Simulation summary

tetragonal MgTa₂O₆ in P4₂/mnm was studied in HSE06 (on a learned potential's structures, which DFT didn't relax again where its forces were small, with any size correction from that potential's own relaxations, and in HSE06's lattice), where its V_O hopping barrier E_mig for the easiest percolating pathway at the HSE06 level equals 0.86 eV.
Within HSE06 (on a learned potential's structures, which DFT didn't relax again where its forces were small, with any size correction from that potential's own relaxations, and in HSE06's lattice), trirutile Cr₂WO₆ (remark: here with no correction for the supercell's size) is found to have a V_O hopping barrier E_mig for the easiest percolating pathway at the HSE06 level of 1.94 eV.
rhombohedral PbNb₂O₆ in R3m was studied in a search for hops corrected in HSE06 (with a learned potential, which alone relaxed some or all structures) (remark: here with no correction for the supercell's size), where its V_O hopping barrier E_mig for the easiest percolating pathway at the HSE06 level equals 1.38 eV.
Within HSE06 (on a learned potential's structures, which DFT didn't relax again where its forces were small, with any size correction from that potential's own relaxations, and in HSE06's lattice), orthorhombic NdCrO₃ in Pnma (remark: here with no correction for the supercell's size) is found to have a V_O hopping barrier E_mig for the easiest percolating pathway at the HSE06 level of 0.94 eV.
Within HSE06 (on a learned potential's structures, which DFT didn't relax again where its forces were small, with any size correction from that potential's own relaxations, and in HSE06's lattice), ilmenite-type ZnSnO₃ in R-3 (ion: O, by: vacancy, directions: 1) (remark: here with no correction for the supercell's size) is found to have a V_O hopping barrier E_mig for the easiest percolating pathway at the HSE06 level of 0.99 eV.
Within a search for hops corrected in HSE06 (with a learned potential, which alone relaxed some or all structures), double perovskite Sr₂CuTeO₆ is found to have a V_O hopping barrier E_mig for the easiest percolating pathway at the HSE06 level of 1.53 eV.
tetragonal BiOI in P4/nmm was studied in HSE06 (on a learned potential's structures, which DFT didn't relax again where its forces were small, with any size correction from that potential's own relaxations, and in HSE06's lattice) (remark: here with no correction for the supercell's size), where its V_O hopping barrier E_mig for the easiest percolating pathway at the HSE06 level equals 0.61 eV.
Within HSE06 (on a learned potential's structures, which DFT didn't relax again where its forces were small, with any size correction from that potential's own relaxations, and in HSE06's lattice), orthorhombic CaTaO₂N in Pmc2₁ is found to have a V_O hopping barrier E_mig for the easiest percolating pathway at the HSE06 level of 0.42 eV.
monoclinic InNbO₄ in P2/c was studied in HSE06 (on a learned potential's structures, which DFT didn't relax again where its forces were small, with any size correction from that potential's own relaxations, and in HSE06's lattice) (remark: here with no correction for the supercell's size), where its V_O hopping barrier E_mig for the easiest percolating pathway at the HSE06 level equals 1.19 eV.
orthorhombic Ca₂BiCrO₆ in Cmc2₁ (ion: O, by: vacancy, directions: 1) was studied in a search for hops corrected in HSE06 (with a learned potential, which alone relaxed some or all structures) (remark: here with no correction for the supercell's size), where its V_O hopping barrier E_mig for the easiest percolating pathway at the HSE06 level equals 0.55 eV.
Within a search for hops corrected in HSE06 (with a learned potential, which alone relaxed some or all structures), monoclinic wolframite ScNbO₄ (remark: here with no correction for the supercell's size) is found to have a V_O hopping barrier E_mig for the easiest percolating pathway at the HSE06 level of 1.05 eV.
tetragonal Al₂SeO₆ in P4₂/mnm (ion: O, by: vacancy, directions: 1) was studied in a search for hops corrected in HSE06 (with a learned potential, which alone relaxed some or all structures) (remark: here with no correction for the supercell's size), where its V_O hopping barrier E_mig for the easiest percolating pathway at the HSE06 level equals 1.98 eV.